First-principles data

Ir(111)-(2×2) with 0.25 ML of O in fcc sites, O atom (in C6H15O3Si; bonded to C and Si, and to Ir of the surface) of reacted Si(OEt)4 (split into C6H15O3Si (on Ir and O) and C2H5O (on Ir)), adsorbed at a surface density of 0.98 × 10¹⁴ per cm²; RPBE ΔSCF on r2SCAN+rVV10 geometries (remark: not checked against measurements; other products may be lower); core-level O 1s binding-energy shift (relative to O bonded to C and Si in gaseous Si(OEt)4, after adding the adsorbate-free surface's work function): -0.15 eV
amorphous In-Ga-Zn-O (In:Ga:Zn = 1:3:6), O atom (bonded to 2 Ga and 2 Zn; to 2 Ga and 1 Zn without the defect; 3.01 Å from the defect) at an O vacancy (charge 0; the missing O was bonded to 1 Ga and 2 Zn; nearest metals Ga at 1.5 Å, Zn at 1.6 Å, Zn at 2.6 Å, Ga at 2.9 Å and Zn at 3.7 Å); DFT (r2SCAN) (remark: not checked against measurements; a learned potential made the glass; includes a lasting rearrangement of the glass; with the core hole its sign may differ); ΔEB(O 1s, initial state) with respect to the pristine-film O average: 0.85 eV; O 1s binding energy shift without final-state effects, relative to the same atom in the absence of the defect: 0.69 eV